When an In atom (bonded to 6 O; 3.86 Å from the defect) at interstitial H (charge -1; as H on metal; nearest metals Zn at 1.6 Å, In at 2.1 Å, Ga at 2.3 Å, Ga at 2.9 Å and Ga at 3.0 Å) in amorphous InGaZnO4 cooled from the melt at 270 K/ps is calculated with HSE06 on r2SCAN geometries (remark: such values missed their lab check, which had only other elements; a learned potential made the glass; usually not the lowest form at this charge), the ¹¹⁵In nuclear quadrupole coupling constant (C_Q) is -309 MHz.